## amorphous SiO2 with 4.1×10¹⁴ OH/cm², reaction CoCp(CO)2 → Co(C5H5)(CO)* + CO (CoCp(CO)2 = dicarbonyl(cyclopentadienyl)cobalt) at a full inhibitor layer of acetic acid (bound by AcOH + OH* → C2H3O2* + H2O; 3.4 per nm²), less one molecule per cell,, in-plane cell area 1.45 nm²
rev-vdW-DF2//r²SCAN+rVV10 results
remark: not checked against measurements; one patch of a glass that a learned potential made; the slab has a lower form
final-state energy with products adsorbed, relative to reactants at infinite separation: 1.51 eV
ΔE_r for non-interacting reactants going to non-interacting products: 1.69 eV

## amorphous MoO3 with 4.1 OH per nm² (a model of molybdenum's native oxide), reaction Ru(EtCp)2 → C14H17Ru* + H* (by C-H scission; Ru(EtCp)2 = bis(ethylcyclopentadienyl)ruthenium) at a full inhibitor layer of 3-hexyne (bound by hexyne + H* → C6H11*; 2.7 per nm²), 1.46 nm² cell, gas at 10 Pa
transition-state theory on r²SCAN+rVV10 results
remark: not checked against measurements; a higher saddle may lie on the way; no saddle was found; one patch of a glass that a learned potential made; the product can fall back, so it assumes a further step that takes 1 s; the products lie above the transition state; with estimated vibrations
lg(r_net / s⁻¹) per site, competing pathways excluded, T = 150 °C: -11.9
lg(r_net / s⁻¹) per site, competing pathways excluded, T = 250 °C: -12.3
lg(r_net / s⁻¹) per site, competing pathways excluded, T = 350 °C: -12.5

## bare TiN(100), reaction Ru(cymene)(chd) → Ru(cymene)* + chd* (Ru(cymene)(chd) = (1,3-cyclohexadiene)(p-cymene)ruthenium) at a full inhibitor layer of bis(dimethylamino)dimethylsilane (bound by SiMe2(NMe2)2 → SiC4H12N* + C2H6N*; 1.1 per nm²), less one molecule per cell,, 1.78 nm² cell, gas at 10 Pa
transition-state theory on r²SCAN+rVV10 results
remark: not checked against measurements; with estimated vibrations
lg(r_net / s⁻¹) per site, competing pathways excluded, T = 150 °C: -2.1
lg(r_net / s⁻¹) per site, competing pathways excluded, T = 250 °C: -1.9
lg(r_net / s⁻¹) per site, competing pathways excluded, T = 350 °C: -1.9

## Ru(0001) (clean surface), reaction Ir(acac)3 → Ir(acac)2* + acac* (Ir(acac)3 = tris(acetylacetonato)iridium), in-plane cell area 1.57 nm²
optB88-vdW//r²SCAN+rVV10 results
remark: r2SCAN+rVV10 missed its lab check on barriers
E_TS relative to the separated reactants: -2.14 eV

## amorphous HfO2 with 6.7 OH per nm², tetrakis(ethylmethylamido)hafnium adsorbed on a full inhibitor layer of ethanol (bound by EtOH + OH* → C2H5O* + H2O; 5.9 per nm²), less one molecule per cell,, 1.19 nm² cell
transition-state theory on optB88-vdW//r²SCAN+rVV10 results
remark: not checked against measurements; crowded by its periodic images; one patch of a glass that a learned potential made; with estimated vibrations
E_a(molecular desorption, 250 °C) in the Arrhenius rate law: 1.21 eV
log10 of the molecular desorption rate constant in s⁻¹ at 150 °C: 6.0
log10 of the molecular desorption rate constant in s⁻¹ at 250 °C: 8.8
log10 of the molecular desorption rate constant in s⁻¹ at 350 °C: 10.7

## bare Si-Co-Si-terminated CoSi2(111) surface, reaction HfCl4 → HfCl3* + Cl* at a full inhibitor layer of aniline (bound by aniline → C6H6N* + H*; 3.6 per nm²), less one molecule per cell,, at a gas pressure of 10 Pa, in a 1.10 nm² simulation cell
transition-state theory on optB88-vdW//r²SCAN+rVV10 results
remark: not checked against measurements; an unconfirmed saddle; with estimated vibrations
activation energy for reaction out of the adsorbed state from the Arrhenius equation at 250 °C: 0.20 eV
log10 of the rate constant from the adsorbed state in s⁻¹ at 250 °C: 11.2
log10 of the reverse rate constant in s⁻¹ at 250 °C: 10.9
log10 of the forward rate per site in s⁻¹ at 250 °C, ignoring the reverse reaction: 4.1

## bare amorphous Al2O3, reaction Ru(tmm)(CO)3 → RuC7H6O3* (in which its C bonds to the surface's O; Ru(tmm)(CO)3 = tricarbonyl(trimethylenemethane)ruthenium), 1.11 nm² cell, gas at 10 Pa
transition-state theory on HSE06-D3(BJ)//r²SCAN+rVV10 results
remark: r2SCAN+rVV10 missed its lab check on sticking probabilities; one patch of a glass that a learned potential made; the adsorbed molecule has a nearly broken bond; the product can fall back, so it assumes a further step that takes 1 s; with estimated vibrations
lg(r_net / s⁻¹) per site, competing pathways excluded, T = 150 °C: -0.5
lg(r_net / s⁻¹) per site, competing pathways excluded, T = 250 °C: -1.6
lg(r_net / s⁻¹) per site, competing pathways excluded, T = 350 °C: -3.7
lg(r_net / s⁻¹) per site, competing pathways excluded, T = 450 °C: -5.2

## amorphous Si3N4 surface with 4.3 NH2 nm⁻² and 4.3 NH nm⁻², tris(acetylacetonato)rhodium adsorbed, in-plane cell area 2.33 nm²
transition-state theory on r²SCAN+rVV10 results
remark: not checked against measurements; one patch of a glass that a learned potential made; the slab has a lower form
E_a(molecular desorption, 250 °C) in the Arrhenius rate law: 0.99 eV
log10 of the pre-exponential factor for molecular desorption in s⁻¹ at 250 °C: 19.3
log10 of the molecular desorption rate constant in s⁻¹ at 150 °C: 7.5
log10 of the molecular desorption rate constant in s⁻¹ at 250 °C: 9.8
log10 of the molecular desorption rate constant in s⁻¹ at 350 °C: 11.3
log10 of the molecular desorption rate constant in s⁻¹ at 450 °C: 12.4